Calculated properties

CuInS2 in P63/mmc by SevenNet-l3i5 (machine-learned potential) -> wavenumber of the lowest-lying optical phonon at the Brillouin zone centre (negative if imaginary) 14.75 cm⁻¹
CdMnS2 in P-3m1 by SevenNet-l3i5 (machine-learned potential) (remark: not the ground state) -> wavenumber of the lowest-lying optical phonon at the Brillouin zone centre (negative if imaginary) 49.54 cm⁻¹
hexagonal S2W in P6_3/mmc, (0001) biaxial strain, ε_∥ = +2.4%, ε_⊥ = 0 by optB86b-vdW -> wavenumber of the lowest-lying optical phonon at the Brillouin zone centre (negative if imaginary) 22.61 cm⁻¹
hexagonal C2SiTa in P6_3mc by PET-OMat-S (machine-learned potential) -> wavenumber of the lowest-lying optical phonon at the Brillouin zone centre (negative if imaginary) 50.62 cm⁻¹
TaNbN2 in Imm2 by PBE -> wavenumber of the lowest-lying optical phonon at the Brillouin zone centre (negative if imaginary) 190.1 cm⁻¹
rocksalt AsLa in Fm-3m, ε_[110] = +0.5%, uniaxial by MACE-MPA-0 (machine-learned potential) -> wavenumber of the lowest-lying optical phonon at the Brillouin zone centre (negative if imaginary) 118.1 cm⁻¹
B11 AgTi in P4/nmm by PBEsol -> wavenumber of the lowest-lying optical phonon at the Brillouin zone centre (negative if imaginary) 97.82 cm⁻¹
tetragonal NiPdSi2 in P4mm by PET-OMat-S (machine-learned potential) -> wavenumber of the lowest-lying optical phonon at the Brillouin zone centre (negative if imaginary) 143.0 cm⁻¹
wurtzite AlAs in P63mc by PBE+D3(BJ) -> wavenumber of the lowest-lying optical phonon at the Brillouin zone centre (negative if imaginary) 66.83 cm⁻¹
tetragonal AlN2Y in P4/mmm by LDA -> wavenumber of the lowest-lying optical phonon at the Brillouin zone centre (negative if imaginary) -309.4 cm⁻¹
trigonal Al10MoW in P312 by PET-OMAD-S (machine-learned potential) -> wavenumber of the lowest-lying optical phonon at the Brillouin zone centre (negative if imaginary) 126.3 cm⁻¹
trigonal AlC2Nb in P3m1 by PET-OMat-S (machine-learned potential) -> wavenumber of the lowest-lying optical phonon at the Brillouin zone centre (negative if imaginary) 80.47 cm⁻¹
S2Sn, 2D sheet, biaxially strained in plane by +1.5% by PET-MAD-S 1.6 (machine-learned potential) -> wavenumber of the lowest-lying optical phonon at the Brillouin zone centre (negative if imaginary) 189.4 cm⁻¹
Pt5RuGe2Si in Pm by MACE-MPA-0 (machine-learned potential) -> wavenumber of the lowest-lying optical phonon at the Brillouin zone centre (negative if imaginary) 31.80 cm⁻¹
tetragonal Ge2W in I4/mmm, (100)-plane biaxial strain: +1% by r2SCAN -> wavenumber of the lowest-lying optical phonon at the Brillouin zone centre (negative if imaginary) 164.4 cm⁻¹
SnSi3Ge4 in Amm2, -1% biaxial strain in the (001) plane by PBE -> wavenumber of the lowest-lying optical phonon at the Brillouin zone centre (negative if imaginary) 40.03 cm⁻¹